Task: estimate the HSE06+rVV10 on r2SCAN+rVV10 geometries result for one W atom on a free-standing trigonal-prismatic (1H) WS₂ monolayer missing one S atom from its upper face (remark: the same calculation in r2SCAN+rVV10 missed its lab check).
Answer: binding energy at the most stable site, relative to the free atom (positive = bound) 4.70 eV, transition-state energy relative to the isolated atom, for passage through the sheet -0.62 eV, energy change from an adatom on the pristine sheet to the most stable site -3.34 eV and energy difference between the penetration transition state and an adatom on the pristine sheet, positive if the transition state is higher 0.74 eV

Q: What does r2SCAN+rVV10 give for a shorted capacitor of tetragonal (P4mm) BaTiO3 (001) between Au(001) electrodes (17 cation planes thick, ending in TiO2, fcc Au strained to fit the film, abrupt single-domain model, at the interface that the polarization points toward) (remark: not checked against measurements)?
A: The film–electrode spacing, measured from the outermost cations to the first electrode plane is 2.54 Å, the buckling of the first electrode layer is 0.00 Å, the area-normalized Bader charge of the adjacent half-electrode is 0.24 e/nm², the mean Bader charge q_Bader of the film's outermost O is -1.20 e and the maximum height of the film's O atoms above its outermost cation plane is 0.07 Å.

Task: estimate the B2GP-PLYP-D3(BJ)//ωB97X-D3(BJ) result for the gas-phase electron-impact dissociative ionization e + GaF₂(NH₂) → GaF(NH₂)⁺ + F + 2e (remark: not checked against measurements).
Answer: E_th (thermochemical, 0 K) 13.26 eV

Task: estimate the LAK on r2SCAN geometries result for an O atom (bonded to 3 In; 3.30 Å from the defect) at interstitial H (charge -1; as a hydroxyl; nearest metals Zn at 2.4 Å, Zn at 2.5 Å, Zn at 2.6 Å, In at 2.6 Å and Ga at 2.8 Å) in amorphous InGaZnO₄ (a-InGaZnO₄) (remark: such values missed their lab check; a learned potential made the glass; it may ionize in a larger cell; metals trap two of the electrons, and in HSE06 such forms are almost never as stable as charge +1).
Answer: ¹⁷O quadrupolar coupling constant C_Q 3.93 MHz

Q: What does LAK on r2SCAN geometries give for a Zn atom (bonded to 4 O; 3.16 Å from the defect) at an O vacancy (charge +2; the missing O was bonded to 1 Ga and 2 Zn; nearest metals Zn at 1.9 Å, Zn at 2.1 Å, Ga at 2.6 Å, Ga at 3.1 Å and Zn at 3.2 Å) in a-InGaZnO (In:Ga:Zn = 1:1:2) (remark: such values missed their lab check; a learned potential made the glass)?
A: The ⁶⁷Zn quadrupole coupling constant (C_Q) is -26.2 MHz.

Q: What does scalar-relativistic Hartree-Fock give for a pair of neutral Mo and Os atoms in vacuum (lowest-energy state found, with respect to the isolated atoms) (remark: not checked against measurements; lacks spin-orbit coupling, which matters here)?
A: The interaction potential at an internuclear distance of 1.8 Å is 5.585 eV and the interaction potential at an internuclear distance of 2 Å is 2.762 eV.

Task: estimate the optB88-vdW//rev-vdW-DF2 result for CHCHCHCHCH(ads) → CHCHCH(ads) + C₂H₂(ads) on mixed-terminated (Al/Rh) RhAl(110) (remark: not checked against measurements).
Answer: reaction energy for separately adsorbed reactants and products 0.08 eV

Task: estimate the PBEsol+SOC + Landauer transport result for the Σ9 (111)/(-1-15)[1-10] asymmetric tilt grain boundary in bcc W (remark: the same calculation in r2SCAN missed its lab check).
Answer: area-specific resistance 1.83 fΩ m², average probability that an electron coming from the (111) grain is reflected 58.9 %, average probability that an electron coming from the (1̄1̄5) grain is reflected 60.0 % and area-normalized Landauer conductance 0.3252 ×10¹⁵ S/m²

Q: What does transition-state theory on r2SCAN+rVV10 give for the reaction BuSH → SBu* + H* (by S-H scission, opening one of the surface's Si-N bonds; BuSH = butanethiol) on amorphous Si₃N₄ with 4.3×10¹⁴ cm⁻² NH₂ and 4.3×10¹⁴ cm⁻² NH (10 Pa gas pressure, 1.16 nm² cell) (remark: this method missed its lab check on sticking probabilities; its edge-sharing tetrahedra may be unusually reactive; one patch of a glass that a learned potential made; the slab has a lower form; with estimated vibrations)?
A: The base-10 logarithm of the Arrhenius A factor for reaction from the adsorbed precursor state in s⁻¹ at 250 °C is 12.1 and the log10(k/s⁻¹) from the adsorbed state at 250 °C is 4.0.

Task: estimate the transition-state theory with Eckart tunneling on ωB97M-V//ωB97X-D3(BJ) result for the gas-phase addition MoO2Cl2 + H2 → MoH(O)(OH)Cl2 (remark: not checked against measurements; may be far slower at low pressure).
Answer: log₁₀ reaction probability per collision (100 °C, high-pressure limit) -26.7, log₁₀ reaction probability per collision (200 °C, high-pressure limit) -22.1, log₁₀ reaction probability per collision (300 °C, high-pressure limit) -18.9 and log₁₀ reaction probability per collision (400 °C, high-pressure limit) -16.6

Q: What does ωB97M-V//ωB97X-D3(BJ) give for gaseous AsPh (name: phenylarsenic) (remark: not checked against measurements)?
A: The first adiabatic ionization energy is 7.70 eV.

Task: estimate the r²SCAN result for an ordered alloy with Y on 1 of 2 Al sites in AlN [P63mc] (wurtzite structure, neutral AlYN2 cell of symmetry P3m1, Y fills whole (0001) planes, in shear on (10-10) along [-12-10], other stresses relaxed).
Answer: τ_true at shear strain γ = 15.7% 5.44 GPa, τ_true at shear strain γ = 17.5% 5.36 GPa and τ_true at shear strain γ = 21% 4.35 GPa

Task: estimate the detailed balance with unit sticking on optB88-vdW//rev-vdW-DF2 result for c-C(CH₂CH₃)CH₂CH₂CH₂CH on IrAl(110) with mixed Al/Ir termination (remark: the same calculation in rev-vdW-DF2 missed its lab check on binding energies).
Answer: log10 of the rate constant for desorption in s⁻¹ at 200 °C 6.2, log10 of the rate constant for desorption in s⁻¹ at 300 °C 8.2 and log10 of the rate constant for desorption in s⁻¹ at 400 °C 9.7

Task: estimate the LAK on r2SCAN geometries result for a Ga atom (neighbours O at 1.82, 1.83, 1.92 and 1.92 Å; nearest metal Zn at 2.84 Å; 7.72 Å from the defect) at an O vacancy holding one H (charge 0; as H on metal; the missing O was bonded to 2 Ga and 2 Zn; nearest metals Zn at 1.9 Å, Zn at 2.0 Å, Ga at 2.4 Å, Ga at 2.4 Å and Zn at 3.1 Å) in a-Ga-Zn-O (cation ratio Ga:Zn = 1:1) (remark: a learned potential made the glass; this form is never the stable one in HSE06).
Answer: local s spin magnetization inside the PAW sphere 0.003 electrons, p-orbital spin population in the atom's PAW sphere 0.002 electrons and d spin density integrated over the atom's PAW sphere 0.000 electrons

Q: What does r2SCAN + one-dimensional multiphonon theory with HSE06 coupling give for Tc on Si's site in zinc-blende SiGe [F-43m] (an ordered alloy, net spin 1 μB at charge 0 and 0 μB at charge -1) (remark: other routes probably dominate; such values missed their lab check badly, and real capture can be far faster)?
A: The direct non-radiative multiphonon capture cross-section for electrons at 300 K, defect initially in charge state 0 is 1.6e-23 cm².

Task: estimate the ωB97X-D3(BJ) result for gaseous MoO2Cl(NH2)⁺ (doublet, cation of: amidochlorodioxomolybdenum).
Answer: ∠O–Mo–O 107 deg

Q: What does r2SCAN molecular dynamics give for one impact of a neutral 50 eV Ne atom on adsorbate-free monoclinic HfO₂(1̄11) (incident along the normal, aimed at a point 0.1 Å from the highest Hf atom, on a line that passes 1.69 Å from O at the top and 0.10 Å from Hf 0.9 Å below the top, slab at 0 K, depths below the host's highest atom, negative above it) (remark: the pseudopotentials make the closest collision's repulsion too high; one trajectory, not a mean)?
A: The projectile depth after 19 fs is -0.70 Å, the projectile depth after 22.8 fs is -1.34 Å, the projectile depth after 26.5 fs is -1.98 Å and the projectile depth after 30.2 fs is -2.62 Å.

Q: What does rev-vdW-DF2 give for Ni in place of one Ir atom 3.5 Å below the Si-terminated IrSi(011) surface (axes b < a < c)?
A: The vertical offset of Ni above the highest atoms of the clean substrate is -3.48 Å, the distance of Ni from the ideal lattice position is 0.10 Å, the shortest Ni–Si distance is 2.35 Å, the shortest Ni–Ir distance is 2.76 Å, the net Bader charge of Ni is -0.20 e and the maximum displacement of the host atoms is 0.13 Å.

Task: estimate the harmonic transition-state theory on optB88-vdW//rev-vdW-DF2 result for the reaction SiClI* → SiCl* + I* on Si-terminated C49-TiSi2(021) (axes a < c < b) (remark: the same calculation in rev-vdW-DF2 missed its lab check on barriers; the saddle is mainly another motion than the bond's breaking).
Answer: log10 of the forward rate coefficient in s⁻¹ at 200 °C 10.2, log10 of the forward rate coefficient in s⁻¹ at 300 °C 10.7, log10 of the forward rate coefficient in s⁻¹ at 400 °C 11.0 and base-10 logarithm of the per-site reverse rate constant in s⁻¹ at 300 °C and unit coverages 4.1

Q: What does optB88-vdW//rev-vdW-DF2 give for SiHCl₃/NiSi(111) with mixed Ni/Si termination (remark: the same calculation in rev-vdW-DF2 missed its lab check on binding energies)?
A: The harmonic Gibbs free energy of adsorption at 10 Pa and 200 °C is 0.69 eV, the harmonic Gibbs free energy of adsorption at 10 Pa and 300 °C is 0.92 eV and the harmonic Gibbs free energy of adsorption at 10 Pa and 400 °C is 1.15 eV.

Q: What does GGA-PBEsol give for the band of the torsion of OH2 bonded to Ga (mixed with the bend of OH bonded to Ga; the highest in wavenumber of 3 such; one mode per cell) on (3 OH + H₂O)/GaN(0001) with one adsorbate atop every surface Ga (cell area 1.0 nm²) (remark: not checked against measurements; the slab has an unscreened polarization field)?
A: The IR intensity per cell with the field normal to the surface is 0.0 km/mol.

Task: estimate the GGA-PBEsol result for Ru migration by the vacancy mechanism in Cu [Fm-3m] (path: the lowest for long-range travel, on Cu's site, paired with a vacancy of Cu) (remark: a rival form or path lies close; this method missed its lab check).
Answer: E_m(ΔV/V_0 = -1.5%, hydrostatic strain) 1.313 eV, E_m(ΔV/V_0 = +1.5%, hydrostatic strain) 1.310 eV, activation energy for migration in the most favorable orientation, (111) biaxial strain of -2% 1.242 eV, activation energy for migration in the most favorable orientation, (111) biaxial strain of +2% 1.227 eV, activation energy for migration in the most favorable orientation, uniaxially stressed along [100] to -1% strain 1.272 eV and activation energy for migration in the most favorable orientation, uniaxially stressed along [100] to +1% strain 1.237 eV

Q: What does r2SCAN+rVV10 give for the reaction O-[C4H12NSi]* + MoF6 → O-MoF5* + [C4H12NSi]F at a full inhibitor layer of bis(dimethylamino)dimethylsilane (bound by SiMe2(NMe2)2 + H* → SiC4H12N* + C2H7N; 2.1 per nm²) on amorphous SiO₂ surface with an OH density of 4.1 nm⁻² (1.45 nm² supercell) (remark: one patch of a glass that a learned potential made; the slab has a lower form)?
A: The atoms-in-molecules (AIM) charge of the reacting O atom at the transition state is -1.47 e, the atoms-in-molecules (AIM) charge of the reacting Si atom at the transition state is 3.07 e, the atoms-in-molecules (AIM) charge of the reacting Mo atom at the transition state is 2.98 e and the atoms-in-molecules (AIM) charge of the reacting F atom at the transition state is -0.80 e.

Q: What does LAK on r2SCAN geometries give for an O atom (bonded to 3 In; 2.55 Å from the defect) at an O vacancy holding one H (charge -1; as H on metal; the missing O was bonded to 3 In and 1 Ga; nearest metals Ga at 1.3 Å, In at 1.7 Å, In at 2.6 Å, In at 2.6 Å and In at 3.7 Å) in a-In-Ga-O (cation ratio In:Ga = 3:1) (remark: such values missed their lab check; a learned potential made the glass; metals trap two of the electrons, and in HSE06 such forms are almost never as stable as charge +1)?
A: The ¹⁷O quadrupolar coupling constant C_Q is 5.42 MHz.

Q: What does ωB97M-V//ωB97X-D3(BJ) give for gaseous Co(CO)(NO)(NCMe) (name: (acetonitrile)(carbonyl)(nitrosyl)cobalt) (remark: spin-contaminated)?
A: The cation relaxation energy (E_relaxed − E_neutral geometry) is -0.30 eV.

Task: estimate the r2SCAN+rVV10 result for free-standing rs-ZnO(110) (bulk space group Fm-3m, thickness of 12 cation layers) (clean surface) (remark: this method missed its lab check).
Answer: interlayer relaxation between cation layers 1 and 2 relative to the bulk (numbered from the surface, averaged over both faces) -14.3 %, interlayer relaxation between cation layers 2 and 3 relative to the bulk (numbered from the surface, averaged over both faces) 8.8 %, interlayer relaxation between cation layers 3 and 4 relative to the bulk (numbered from the surface, averaged over both faces) -3.7 %, interlayer relaxation between cation layers 4 and 5 relative to the bulk (numbered from the surface, averaged over both faces) 2.0 %, interlayer relaxation between cation layers 5 and 6 relative to the bulk (numbered from the surface, averaged over both faces) -1.0 % and interlayer relaxation between cation layers 6 and 7 relative to the bulk (numbered from the surface, averaged over both faces) 0.9 %

Task: estimate the r2SCAN+rVV10 result for BCl₃ on unpassivated CoSi₂(111), Si-Co-Si trilayer-terminated (coverage 0.91 per nm², reacted: split into BCl2 (on Co and Si) and Cl (on Co and Si), 1 B-Cl bond opened) (remark: not checked against measurements; other products may be lower).
Answer: reactive adsorption energy relative to the gas-phase molecule (negative = exothermic) -1.33 eV

Q: What does transition-state theory on r2SCAN-D4//PBE0-D3(BJ) give for the gas-phase reaction GeCl3(O2CH) → GeHCl3 + CO2 (remark: not checked against measurements)?
A: The log10 k_uni (s⁻¹) in the high-pressure limit at 200 °C is -6.7, the log10 k_uni (s⁻¹) in the high-pressure limit at 300 °C is -3.2 and the log10 k_uni (s⁻¹) in the high-pressure limit at 400 °C is -0.8.

Task: estimate the rev-vdW-DF2 result for atomic hydrogen on Pt(111) (H adlayer at 14.8 at./nm² (7 at./cell), energetically preferred site of the most weakly held atom, rest of the layer still on the surface).
Answer: lowest of the three H normal-mode frequencies in a rigid host 622 cm⁻¹, wavenumber ν̃ of the second highest of three localised hydrogen vibrations in a static lattice 627 cm⁻¹ and wavenumber ν̃ of the highest of three localised hydrogen vibrations in a static lattice 1129 cm⁻¹

Q: What does r2SCAN-D4//ωB97X-D3(BJ) give for gaseous InMe(NEtMe) (name: (ethylmethylamido)(methyl)indium) (remark: not checked against measurements)?
A: The vertical ionization energy is 7.09 eV, the first adiabatic ionization energy is 5.96 eV, the E(neutral) − E(anion) with both at the neutral equilibrium geometry is 0.98 eV, the electron affinity E(optimized neutral) − E(optimized anion) is 1.51 eV and the negative-ion vertical detachment energy is 1.75 eV.

Q: What does ωB97M-V//ωB97X-D3(BJ) give for the gas-phase dissociation Mo(CO)4(CNMe)⁺ → Mo(CO)3(CNMe)⁺ + CO (CNMe: methyl isocyanide) (remark: not checked against measurements; far from the other functionals)?
A: The 0 K dissociation energy is 1.37 eV.

Task: estimate the HSE result for sulfur replacing oxygen in HfZrO₄ [P2₁] (ordered alloy structure, 2a position with a local environment of 2 Zr, 1 Hf and 1 O, site–neighbour distances averaging 2.21 Å) (remark: a charge may not be stable).
Answer: full width at half maximum of the emission band at 300 K for hole capture at charge -1 0.55 eV